Simulation summary

According to MACE-MPA-0 (machine-learned potential), Y₂CN₂O₂ (P6₃/mmc) has a C44 of 30.39 GPa and a Poisson's ratio (Voigt–Reuss–Hill average) of 0.353. At the DFT (PBEsol) level, Cu₂AuAl (P4/mmm) shows a C44 of 84.51 GPa. At the PET-OMat-S (machine-learned potential) level, Ba₆MgHg (I4/mmm) shows a C44 of 8.00 GPa, a Poisson's ratio (Voigt–Reuss–Hill average) of 0.228, a speed of sound (longitudinal, polycrystalline) of 2.196 km s⁻¹, a polycrystalline transverse sound velocity of 1.304 km s⁻¹ and a Debye temperature (elastic) of 115.1 K. According to DFT (r2SCAN), MgCuNiIn (F4̄3m) has a C44 of 79.61 GPa, a Poisson's ratio (Voigt–Reuss–Hill average) of 0.314, a speed of sound (longitudinal, polycrystalline) of 4.821 km s⁻¹, a polycrystalline transverse sound velocity of 2.510 km s⁻¹ and a Debye temperature (elastic) of 339.6 K. According to PET-OMat-S (machine-learned potential), NiAlAsSe (R3m) has a C44 of 11.70 GPa, a Poisson's ratio (Voigt–Reuss–Hill average) of 0.376, a speed of sound (longitudinal, polycrystalline) of 4.484 km s⁻¹, a polycrystalline transverse sound velocity of 2.001 km s⁻¹ and a Debye temperature (elastic) of 243.6 K. According to PET-OMAD-S (machine-learned potential), K2NiF4-type Ba₂ZrO₄ has a C44 of 42.71 GPa, a Poisson's ratio (Voigt–Reuss–Hill average) of 0.283, a speed of sound (longitudinal, polycrystalline) of 5.500 km s⁻¹, a polycrystalline transverse sound velocity of 3.027 km s⁻¹ and a Debye temperature (elastic) of 393.5 K. At the MACE-MPA-0 (machine-learned potential) level, Ca₂PbBiO₆ (R3) shows a C44 of 46.75 GPa, a Poisson's ratio (Voigt–Reuss–Hill average) of 0.310, a speed of sound (longitudinal, polycrystalline) of 4.985 km s⁻¹, a polycrystalline transverse sound velocity of 2.614 km s⁻¹ and a Debye temperature (elastic) of 353.0 K. At the EAM (force field) level, TaCu₃ (P6₃/mmc) shows a C44 of 39.54 GPa, a Poisson's ratio (Voigt–Reuss–Hill average) of 0.358, a speed of sound (longitudinal, polycrystalline) of 4.549 km s⁻¹, a polycrystalline transverse sound velocity of 2.138 km s⁻¹ and a Debye temperature (elastic) of 308.7 K. According to DFT (r2SCAN), PdAgZnAl (F-43m) has a C44 of 76.59 GPa and a Poisson's ratio (Voigt–Reuss–Hill average) of 0.370. According to PET-MAD-S 1.6+D3(BJ) (machine-learned potential), BaSrSTe (R3m) has a C44 of 33.92 GPa, a Poisson's ratio (Voigt–Reuss–Hill average) of 0.248, a speed of sound (longitudinal, polycrystalline) of 3.995 km s⁻¹, a polycrystalline transverse sound velocity of 2.312 km s⁻¹ and a Debye temperature (elastic) of 235.1 K. At the rev-vdW-DF2 level, AuGaSSe (P3m1) shows a C44 of 2.62 GPa. According to PET-MAD-S 1.6 (machine-learned potential), HfZrB₂ (P4/mmm) has a C44 of 81.06 GPa, a Poisson's ratio (Voigt–Reuss–Hill average) of 0.250, a speed of sound (longitudinal, polycrystalline) of 5.821 km s⁻¹, a polycrystalline transverse sound velocity of 3.359 km s⁻¹ and a Debye temperature (elastic) of 456.1 K. According to DFT (PBEsol), Na2BaSiSe4 (I-42m) has a C44 of 11.65 GPa. According to hybrid DFT (HSE06), HfCuSi2 (P4/nmm) has a C44 of 121.0 GPa, a Poisson's ratio (Voigt–Reuss–Hill average) of 0.237, a speed of sound (longitudinal, polycrystalline) of 5.654 km s⁻¹, a polycrystalline transverse sound velocity of 3.320 km s⁻¹ and a Debye temperature (elastic) of 442.7 K. According to SevenNet-l3i5 (machine-learned potential), Ca₂GdIn₉ (I4/mmm) has a C44 of 13.36 GPa, a Poisson's ratio (Voigt–Reuss–Hill average) of 0.370, a speed of sound (longitudinal, polycrystalline) of 2.826 km s⁻¹, a polycrystalline transverse sound velocity of 1.284 km s⁻¹ and a Debye temperature (elastic) of 145.3 K. According to DFT (PBEsol), HfRh₄Ag₂Si (P4/mmm) has a C44 of 79.89 GPa, a Poisson's ratio (Voigt–Reuss–Hill average) of 0.388, a speed of sound (longitudinal, polycrystalline) of 4.882 km s⁻¹, a polycrystalline transverse sound velocity of 2.086 km s⁻¹ and a Debye temperature (elastic) of 286.5 K. According to PET-OMat-S (machine-learned potential), V₅IrSi₂ (P4̄m2) has a C44 of 102.4 GPa, a Poisson's ratio (Voigt–Reuss–Hill average) of 0.267, a speed of sound (longitudinal, polycrystalline) of 6.722 km s⁻¹, a polycrystalline transverse sound velocity of 3.789 km s⁻¹ and a Debye temperature (elastic) of 533.1 K. At the MACE-MPA-0 (machine-learned potential) level, AgAlTiTe4 (I-4) shows a C44 of 10.21 GPa, a Poisson's ratio (Voigt–Reuss–Hill average) of 0.307, a speed of sound (longitudinal, polycrystalline) of 2.285 km s⁻¹, a polycrystalline transverse sound velocity of 1.206 km s⁻¹ and a Debye temperature (elastic) of 123.9 K. According to PET-MAD-S 1.6 (machine-learned potential), Rb₂Cd₂PBi (P4mm) has a C44 of 11.82 GPa, a Poisson's ratio (Voigt–Reuss–Hill average) of 0.241, a speed of sound (longitudinal, polycrystalline) of 2.752 km s⁻¹, a polycrystalline transverse sound velocity of 1.608 km s⁻¹ and a Debye temperature (elastic) of 167.8 K. According to SevenNet-0 (machine-learned potential), Ba₂Ca₂Sb₂Se (I4/mmm) has a C44 of 5.14 GPa, a Poisson's ratio (Voigt–Reuss–Hill average) of 0.309, a speed of sound (longitudinal, polycrystalline) of 3.085 km s⁻¹, a polycrystalline transverse sound velocity of 1.623 km s⁻¹ and a Debye temperature (elastic) of 161.4 K. At the PET-OMat-S (machine-learned potential) level, InGa₆P₇ (I4̄m2) shows a C44 of 57.53 GPa, a Poisson's ratio (Voigt–Reuss–Hill average) of 0.242, a hardness (Vickers, empirical estimate) of 6.843 GPa, a speed of sound (longitudinal, polycrystalline) of 5.689 km s⁻¹, a polycrystalline transverse sound velocity of 3.318 km s⁻¹ and a Debye temperature (elastic) of 393.4 K. At the PET-MAD-S 1.6 (machine-learned potential) level, RbLiHgTe₂ (I4̄m2) (same cell size and shape as CsLiHgTe₂) shows a C44 of 4.82 GPa, a Poisson's ratio (Voigt–Reuss–Hill average) of 0.274, a speed of sound (longitudinal, polycrystalline) of 2.206 km s⁻¹, a polycrystalline transverse sound velocity of 1.231 km s⁻¹ and a Debye temperature (elastic) of 125.7 K. At the PET-OMat-S (machine-learned potential) level, CdSn₄Se₅ (I4/mmm) shows a C44 of 7.69 GPa, a Poisson's ratio (Voigt–Reuss–Hill average) of 0.310, a speed of sound (longitudinal, polycrystalline) of 3.399 km s⁻¹, a polycrystalline transverse sound velocity of 1.784 km s⁻¹ and a Debye temperature (elastic) of 197.7 K. At the PET-MAD-S 1.6 (machine-learned potential) level, Ta₂Au₃ (I4/mmm) shows a C44 of 74.45 GPa, a Poisson's ratio (Voigt–Reuss–Hill average) of 0.342, a speed of sound (longitudinal, polycrystalline) of 3.627 km s⁻¹, a polycrystalline transverse sound velocity of 1.777 km s⁻¹ and a Debye temperature (elastic) of 229.5 K. According to MACE-MPA-0 (machine-learned potential), MnCu₃Zn₄ (P4/mmm) has a C44 of 82.13 GPa, a Poisson's ratio (Voigt–Reuss–Hill average) of 0.342, a speed of sound (longitudinal, polycrystalline) of 4.376 km s⁻¹, a polycrystalline transverse sound velocity of 2.143 km s⁻¹ and a Debye temperature (elastic) of 303.7 K. According to PET-OMAD-S+D3(BJ) (machine-learned potential), Al6Se5S (P3m1) has a C44 of 12.46 GPa and a Poisson's ratio (Voigt–Reuss–Hill average) of 0.270. According to PET-OMat-S (machine-learned potential), AlMnNi₂C (P4/mmm) has a C44 of 102.4 GPa, a Poisson's ratio (Voigt–Reuss–Hill average) of 0.292, a speed of sound (longitudinal, polycrystalline) of 7.454 km s⁻¹, a polycrystalline transverse sound velocity of 4.040 km s⁻¹ and a Debye temperature (elastic) of 609.7 K. According to PET-OMAD-S (machine-learned potential), Ta2Nb2MoP5 (P-6m2) (P-6m2 order with 20% unlike pairs) has a C44 of 178.1 GPa, a maximum zone-centre phonon frequency ω_max of the modelled cell of 405.4 cm^-1, an energy per atom referenced to the P6̄m2-ordered phase with 13% unlike pairs of -2.742 meV per atom, a Poisson's ratio (Voigt–Reuss–Hill average) of 0.263, a speed of sound (longitudinal, polycrystalline) of 6.182 km s⁻¹ and a polycrystalline transverse sound velocity of 3.506 km s⁻¹. At the EAM (force field) level, CoAg5Al (I4mm) shows a C44 of 49.91 GPa, a Poisson's ratio (Voigt–Reuss–Hill average) of 0.352, a speed of sound (longitudinal, polycrystalline) of 4.175 km s⁻¹, a polycrystalline transverse sound velocity of 1.995 km s⁻¹ and a Debye temperature (elastic) of 264.2 K. At the MACE-MPA-0 (machine-learned potential) level, RbMg4P3 (R-3m) shows a C44 of 20.14 GPa, a Poisson's ratio (Voigt–Reuss–Hill average) of 0.277, a speed of sound (longitudinal, polycrystalline) of 5.661 km s⁻¹, a polycrystalline transverse sound velocity of 3.146 km s⁻¹ and a Debye temperature (elastic) of 362.1 K. According to SevenNet-l3i5 (machine-learned potential), CrPt₆Tl (P4/mmm) has a C44 of 59.08 GPa, a Poisson's ratio (Voigt–Reuss–Hill average) of 0.386, a speed of sound (longitudinal, polycrystalline) of 3.992 km s⁻¹, a polycrystalline transverse sound velocity of 1.722 km s⁻¹ and a Debye temperature (elastic) of 229.3 K. According to PET-OMat-S (machine-learned potential), PtAl4Ga (P4/mmm) has a C44 of 56.39 GPa, a Poisson's ratio (Voigt–Reuss–Hill average) of 0.288, a speed of sound (longitudinal, polycrystalline) of 5.037 km s⁻¹, a polycrystalline transverse sound velocity of 2.746 km s⁻¹ and a Debye temperature (elastic) of 348.1 K.